First-principles data

Q: What does DFT-r2SCAN give for ZrTiCr2Ge2 in Pmn21?
A: The volume is 16.3 Å³ per atom.